Calculated properties

At the MVS level, Zn3Ge (space group P63/mmc) (on the lattice of Cu3Ge) shows an electronic density of states near the Fermi level (within about 0.2 eV) of 0.316 states/eV per atom.
According to HSE06, monoclinic V8CrW3 (space group C2/m) has a theoretical E_g of 0.00 eV.
According to PET-MAD-S 1.6 (machine-learned potential), CuCd2AlTe4 (space group I-42m) has an arithmetic mean of the Voigt and Reuss shear moduli of 17.39 GPa, an E_VRH of 46.20 GPa, an elastic modulus C11 of 58.18 GPa, an elastic modulus C12 of 36.53 GPa, an elastic modulus C13 of 38.45 GPa and an elastic modulus C33 of 60.11 GPa.
According to HSE06+D3, triclinic C12H4F4Cl2O2 (space group P-1) has a lattice parameter a of 5.803 Å, a unit-cell edge length b of 5.760 Å, a c-axis lattice parameter of 9.510 Å, a density ρ of 1.750 g/cm^3 and an average nearest-neighbor distance of 1.267 Å.
According to LDA, tetragonal MgIn2Se4 (space group P-42m) has a volume per atom of 26.9 Å³ per atom.
According to SevenNet-l3i5 (machine-learned potential), B3 BeS (biaxially strained by +1% in the (001) plane) has a volume per atom of 14.6 Å³ per atom.
At the rev-vdW-DF2 level, Mg4Sc6HfZr (space group I4/mmm) (+2% biaxial strain in the (001) plane) shows a theoretical E_g of 0.00 eV.
According to PBEsol, tetragonal Ni6CoSi7 (space group P4/mmm) has an electronic density of states near the Fermi level (within about 0.4 eV) of 0.390 states/eV per atom.